Calculated properties

[PET-OMAD-S (machine-learned potential)] Cs2Mg2KTlTe4 (Cm): Debye temperature from elastic wave velocities = 116.0 K
[SevenNet-0 (machine-learned potential)] V2Pd3Au3 (Fmmm): Debye temperature from elastic wave velocities = 238.3 K